one-shot HSE06 on r2SCAN+rVV10 orbitals and geometries run on a free-standing (100) film of 6 cation layers cut from polar orthorhombic (Pca21) Hf0.5Zr0.5O2, polar axis c, Hf and Zr in alternate planes, with 3 H2O taken up on each face per 26 Å² cell (remark: not checked against measurements; some molecules are loosely bound and turn easily; sensitive to the arrangement of H; the k-mesh can miss a band edge) finished: electron affinity of the P+ face measured from the bulk EC = 0.30 eV, electron affinity (EA) based on the bulk conduction band edge, on the face with negative polarisation charge = 1.60 eV
CCSD(T)//ωB97X-D3(BJ) run on gas-phase dissociative electron attachment e⁻ + CH2=C=CH2 → CH2C≡CH + H⁻, parent molecule: allene (remark: not checked against measurements) finished: 0 K thermochemical threshold energy = 3.12 eV
PBEsol ΔSCF on r2SCAN+rVV10 geometries run on a-Al₂O₃ (7.2 OH/nm²), C atom (bonded to 3 H and Si; C-Si 1.84 Å) of intact adsorbed SiMe2(NMe2)2, surface concentration Γ = 0.90 nm⁻² (remark: not checked against measurements; one small patch, and a learned potential made the glass; the surface is metastable, as it has a lower form) finished: ΔBE(C 1s) relative to C bonded to 3 H and 1 Si in Me2Si(NMe2)2(g) = 0.01 eV
r2SCAN on r2SCAN+rVV10 geometries run on a-SiO₂ (4.1 OH/nm²), C atom (in C4H12NSi; bonded to 3 H and Si; one of 2 alike) of the adsorbed product of the step O-H* + SiMe2(NMe2)2 → O-SiMe2(NMe2)* + HNMe2, surface concentration Γ = 0.69 nm⁻² (remark: one small patch, and a learned potential made the glass; the surface is metastable, as it has a lower form; the product may have lower forms) finished: initial-state Bader charge of C (no core hole) = -0.74 e, Bader charge on C in the core-hole state, including the charge of the hole = -1.40 e, gain in QTAIM electron population of the adsorbate due to the core hole (exaggerates the charge transfer) = 0.08
rev-vdW-DF2 run on reaction Ti(N(CH3)2)2Cl* + AlH(CH3)2Cl* → Ti(N(CH3)2)2(CH3)Cl* + AlH(CH3)Cl* on Al-terminated γ-TiAl(110) (remark: this method missed its lab check; a bond is so stretched that an adsorbate may be little more than its pieces; a lower path, on which other bonds change too, may exist; the barrier may be far too high, as the path may not begin at the reactant's lowest pose) finished: transition-state energy relative to the separately adsorbed reactants = 1.49 eV
r²SCAN run on Zr₅Ir₃ (P6₃/mcm) finished: length of lattice vector a = 8.037 Å, unit-cell edge length c = 5.526 Å
rev-vdW-DF2 run on SiOC(CH3)(CHC(CH3)(O)) adsorbed on Mo(111) finished: shortest C–Mo bond length between adsorbate and surface = 2.30 Å, shortest O–Mo bond length between adsorbate and surface = 2.14 Å, shortest Si–Mo bond length between adsorbate and surface = 2.54 Å, max. C-C bond length (adsorbate) = 1.51 Å, longest C-O bond length in the adsorbate = 1.42 Å, oxygen–silicon bond length in the adsorbate = 1.89 Å
CCSD(T)//ωB97X-D3(BJ) run on electron-impact ion-pair formation from gas-phase CH₂CHO giving C₂H₃⁺ and O⁻, parent molecule: vinoxy radical (remark: not checked against measurements) finished: 0 K thermochemical threshold energy = 12.60 eV
r2SCAN+rVV10 run on bare TiN(100) surface, C atom (bonded to H, O and C, and to Ti of the surface) of intact adsorbed benzaldehyde, surface concentration Γ = 0.86 nm⁻² finished: bond distance R(C–H) = 1.09 Å, bond distance R(C–O) = 1.34 Å, bond length d(C-C) = 1.40 Å, bond length between adsorbate C and surface Ti = 2.54 Å, height above the topmost non-hydrogen atom of the adsorbate-free surface = 2.2 Å
r2SCAN-D4//ωB97X-D3(BJ) run on gaseous MnMe(CO)3⁻, doublet, anion of: tricarbonyl(methyl)manganese finished: Eel(quartet) − Eel(doublet) = 0.45 eV
CCSD(T) with measured sublimation enthalpies run on the reaction Ir(C2H4)2(acac)(g) + 47/4 O2(g) → Ir(s) + 9 CO2(g) + 15/2 H2O(g), acac: acetylacetonate finished: reaction enthalpy at 298 K = -53.27 eV
transition-state theory on HSE06-D3(BJ)//r2SCAN+rVV10 run on clean Si(111)-(2×2) adatom reconstruction, reaction Si2H6(g) → SiH3* + SiH3* (dissociative adsorption; SiH3 goes to the Si adatom and SiH3 to the Si rest atom) at an adatom and the nearest rest atom (bare Si and bare Si), slab model with a 1.54 nm² lateral cell (remark: r2SCAN+rVV10 missed its lab check on barriers) finished: log₁₀ of the first-order rate constant for reaction from the adsorbed state, in s⁻¹, at 800 °C = 9.2, log₁₀ of the first-order rate constant for reaction from the adsorbed state, in s⁻¹, at 1000 °C = 9.5
r2SCAN+rVV10 run on single Ru adatom on Ni(1 ML, pseudomorphic)/Cu(111) (remark: this method missed its lab check on metal adatoms; the added element's arrangement is assumed) finished: adsorption energy relative to the free atom (negative = bound) = -4.789 eV
HSE06 ΔSCF on r2SCAN geometries run on InGaZnO₄ in the amorphous phase, O atom (of a hydroxyl; neighbours Ga at 1.95 Å (which has 4 O), In at 2.24 Å (6 O), In at 2.57 Å (5 O); H at 0.969 Å; 0.97 Å from the defect) at interstitial H (charge +1; as a hydroxyl; nearest metals Ga at 2.5 Å, In at 2.6 Å, In at 2.8 Å, Zn at 2.8 Å and Ga at 2.8 Å) (remark: a learned potential made the glass; without the cell's charged background, about 0.2 eV higher per unit of positive charge) finished: XPS chemical shift ΔEb of the O 1s level relative to its mean in the defect-free film = 1.88 eV
r²SCAN run on amorphous In-Ga-Zn oxide (In:Ga:Zn = 1:2:1), In atom (bonded to 5 O; 2.87 Å from the defect) at an O vacancy holding one H (charge +1; as H on metal; the missing O was bonded to 1 In and 2 Ga; nearest metals Ga at 1.9 Å, In at 2.0 Å, Ga at 2.9 Å, In at 3.1 Å and Zn at 3.3 Å) (remark: such values missed their lab check, which had only other elements; a learned potential made the glass; includes a lasting rearrangement of the glass) finished: ¹¹⁵In quadrupole coupling C_Q (eQV_zz/h) = 211 MHz, asymmetry parameter of the nuclear quadrupole interaction = 0.42
PBEsol on r2SCAN+rVV10 geometries run on freestanding (001)-oriented rutile TiO₂ (P42/mnm) film 10 cation layers thick, zero adsorbate coverage (remark: not checked against measurements; these methods wrongly put other TiO2 phases below rutile) finished: energy relative to bulk rutile (P42/mnm) = 344.2 meV per cation